rev-vdW-DF2 gives the elementary step *NH → *H + *N on Ir(211) (remark: not checked against measurements) a ΔE_r (each adsorbed species calculated separately) of -0.14 eV.
PBE0-D3(BJ) on r²SCAN+rVV10 geometries predicts that the reaction As-Se + H2O → As-OH + H-Se of one molecule with one As-Se bond in amorphous As2Se3 (mean over 3 typical bonds) (remark: the same calculation in r2SCAN+rVV10 missed its lab check on reaction energies; a learned potential made the glass; at some sites the attacked bond doesn't fully break) has a product-state energy with the free molecule plus empty glass as the zero of energy (negative = more stable) of 0.77 eV.
rev-vdW-DF2 predicts that the reaction SiH3OC(CF3)(CHC(CF3)(O))* → SiH2OC(CF3)(CHC(CF3)(O))* + H* on Rh(211) (remark: not checked against measurements) has a ΔE_r (each adsorbed species calculated separately) of -1.49 eV.
r²SCAN+rVV10//rev-vdW-DF2 gives the surface dissociation step NH2* + * → NH* + H* on Al/Rh-terminated RhAl(110) (remark: not checked against measurements) a ΔE_r (each adsorbed species calculated separately) of -0.31 eV.
optB88-vdW//rev-vdW-DF2 predicts that CH3N(C)CH2C(a) → CH3NC(a) + CH2C(a), CoAl(110), Al/Co termination (remark: not checked against measurements) has a ΔE_r (each adsorbed species calculated separately) of -0.20 eV.
optB88-vdW//rev-vdW-DF2 gives the reaction N(CH3)2* + N2H4* → HN(CH3)2* + NH2NH* on Mo(321) (remark: not checked against measurements) a ΔE_r (each adsorbed species calculated separately) of 0.06 eV.
optB88-vdW//rev-vdW-DF2 predicts that the elementary step NiO(CH2CHCH2)* + * → Ni(CH2CHCH2)* + O* on Ni(111) (remark: this method puts whole depositions too far uphill) has a ΔE_r (each adsorbed species calculated separately) of 0.12 eV.
r²SCAN+rVV10//rev-vdW-DF2 predicts that the elementary step CHOH* + * → HCO* + H* on W(110) (remark: not checked against measurements) has a ΔE_r (each adsorbed species calculated separately) of -1.71 eV.
RPBE//rev-vdW-DF2 predicts that the reaction COH* → OH* + C* on Al/Ir-terminated IrAl(110) (remark: not checked against measurements) has a ΔE_r (each adsorbed species calculated separately) of 0.87 eV.
r²SCAN+rVV10//rev-vdW-DF2 predicts that the reaction AlH3(N(CH3)3)* → AlH2(N(CH3)3)* + H* on Al-terminated θ-CuAl2(001) (remark: this method puts whole depositions too far uphill) has a ΔE_r (each adsorbed species calculated separately) of 0.43 eV.
rev-vdW-DF2//r²SCAN+rVV10 predicts that the reaction [C4H9S]* + TiCl4 → Cl* + [C4H9S]TiCl3 at a full inhibitor layer of butanethiol (bound by BuSH → C4H9S* + ½ H2; 5.7 per nm²) on clean (0001) surface of ruthenium (1.57 nm² cell) (remark: not checked against measurements; the separated products may be too high) has a reaction energy between isolated reactants and isolated products of 1.63 eV.
optB88-vdW//r²SCAN+rVV10 gives the reaction OH* + aniline → NHPh* + H2O on GaN(0001) with a mixed 3:1 OH:H2O termination, one group on every top Ga atom (1.05 nm² cell) (remark: not checked against measurements; other bonds change too; the polar slab has an unscreened field; the slab has a lower form) a reaction energy from the separated reactants to the adsorbed products of -0.30 eV, a reaction energy between isolated reactants and isolated products of 0.44 eV and an energy of desorption of the volatile product of 0.74 eV.
HSE06-D3(BJ)//r²SCAN+rVV10 gives the reaction AsHC(CH3)3* → AsH* + H* + CH2C(CH3)2(g) (β-hydride elimination; the group's β H atom goes to a surface Si atom that is two bonds from its site) at the two atoms of one dimer (Si-AsHC(CH3)3 and Si-H) on otherwise unpassivated Si(001)-(2×1) (2.36 nm² cell) (remark: not checked against measurements; a bare dimer is flat rather than buckled in some state) an energy of reaction to the separated products of 1.35 eV, an energy change of reaction up to the adsorbed products of 1.01 eV and an energy required to desorb the gaseous product of 0.34 eV.
HSE06-D3(BJ)//r²SCAN+rVV10 predicts that the reaction O-H* + RuO4 → O-RuO3(OH)* at a full inhibitor layer of 1,2,4-triazole (bound by triazole + OH* → C2H2N3* + H2O; 3.4 per nm²), less one molecule per cell, on a-SiO2 with an OH site density of 4.1 sites/nm² (1.45 nm² cell) (remark: not checked against measurements; its electronic state is in doubt; one patch of a glass that a learned potential made; the slab has a lower form) has a reaction energy from the separated reactants to the adsorbed products of 0.85 eV.
r²SCAN+rVV10//rev-vdW-DF2 predicts that the Pt(PF3)2* → Pt(PF3)* + PF3* reaction on silicon-terminated PtSi(011) (axes b < a < c) (remark: this method puts whole depositions too far uphill) has a ΔE_r (each adsorbed species calculated separately) of 0.73 eV.
RPBE//rev-vdW-DF2 predicts that the reaction CuI* + SiH3* → Cu* + SiH3I* on Cu(111) (remark: this method puts whole depositions too far uphill) has a ΔE_r (each adsorbed species calculated separately) of 1.00 eV.
r²SCAN+rVV10//rev-vdW-DF2 predicts that CH3NCH2(a) → CH2NCH2(a) + H(a) on the Si-terminated (111) face of NiSi2 (remark: not checked against measurements) has a ΔE_r (each adsorbed species calculated separately) of 0.00 eV.
optB88-vdW//r²SCAN+rVV10 predicts that the reaction RuO4 → RuO3* + O* on clean (111) surface of platinum (1.07 nm² cell) (remark: not checked against measurements; its electronic state is in doubt) has a reaction energy from the separated reactants to the adsorbed products of -1.63 eV.
rev-vdW-DF2 on r²SCAN+rVV10 geometries gives the reaction Si-F + H2 → Si-H + HF of one molecule with one Si-F bond in amorphous fluorinated silicon oxide (SiOF) with 7 at.% fluorine (simulation cell Si36F8O68) (at one 1.59 Å bond picked as typical, with the attacked Si bonded to 1 F and 3 O, and the leaving F to 1 Si) (remark: the same calculation in r2SCAN+rVV10 missed its lab check on reaction energies; the glass is a bond-switching model) a ΔE_rxn (vs. free molecule + empty glass, by-product removed to the gas phase, negative = favourable) of 1.35 eV.
RPBE//rev-vdW-DF2 gives MoO2Cl* dissociation to MoO2* and Cl* on Mo/Si-terminated t-MoSi2(110) (remark: this method puts whole depositions too far uphill) a ΔE_r (each adsorbed species calculated separately) of 0.00 eV.
optB88-vdW//rev-vdW-DF2 predicts that the reaction AlI* → Al* + I* on Al/Ni-terminated NiAl(110) precovered with 10.7 O per nm² (0.94 nm² cell) (remark: this method puts whole depositions too far uphill; the surface itself rearranges) has a ΔE_r (each adsorbed species calculated separately) of 1.19 eV.
HSE06-D3(BJ)//r²SCAN+rVV10 predicts that the reaction Mo(CO)6 → Mo(CO)5* + CO at a full inhibitor layer of methanethiol (bound by MeSH + OH* → CH3S* + H2O; 4.5 per nm²), less one molecule per cell, on a-Al2O3 with an OH site density of 7.2 sites/nm² (1.11 nm² cell) (remark: not checked against measurements; one patch of a glass that a learned potential made; the slab has a lower form) has a reaction energy between isolated reactants and isolated products of 0.57 eV.
RPBE//r²SCAN+rVV10 gives the etch step *TiCl + *Cl → TiCl2(g) (the Ti is an adatom, and takes Cl from the terrace) on Ti(0001) + 5.1 Cl nm⁻² (terrace) (1.19 nm² cell) (remark: not checked against measurements; its electronic state is in doubt; r2SCAN+rVV10's magnetism here may be an artefact) a ΔE to the adsorbed final state, prior to desorption of -0.17 eV and a ΔE_rxn with the product adsorbed in its lowest-energy form found of -0.27 eV.
r²SCAN+rVV10//rev-vdW-DF2 gives Sc(CH3)I2(a) → ScI2(a) + CH3(a), Al3Sc(111), Al/Sc termination (remark: this method puts whole depositions too far uphill) a ΔE_r (each adsorbed species calculated separately) of 0.16 eV.